Simulation summary

We ran r2SCAN shifted to the HSE06 gap on Ag1 F6 Li1 Zn1 in #102 and found that its photon energy hν at the 1 per micron onset of direct absorption is 2.77 eV, its calculated offset of the absorption onset above the band gap is 0.02 eV, its photon energy hν at the 10 per micron onset of direct absorption is 2.82 eV, its direct optical absorption coefficient α at λ = 589 nm is 0.00 per μm and its ideal solar conversion efficiency of a 0.5 micron thick PV cell without phonon-assisted absorption is 6.8 %.
When In1 K2 Te4 Tl1 in #121 is calculated with r2SCAN+rVV10, the ΔE$_{hull}$ is 4 meV atom⁻¹, the atomization energy per atom is 2.88 eV/atom, the density is 5.52 g/cm3 and the formation energy per atom including spin-orbit coupling is -0.767 eV/atom.